compound	system	method	remark	quadrupole coupling C_Q of ¹¹⁵In [MHz]
a-InGaZnO4 obtained at a quenching rate of 270 K ps⁻¹	In atom (bonded to 5 O; 2.57 Å from the defect) at an O vacancy (charge +2; the missing O was bonded to 2 In and 1 Zn; nearest metals Zn at 2.0 Å, In at 2.5 Å, In at 2.6 Å, Zn at 2.8 Å and Zn at 3.0 Å)	LAK on r²SCAN geometries	such values missed their lab check, which had only other elements; a learned potential made the glass; includes a lasting rearrangement of the glass	-349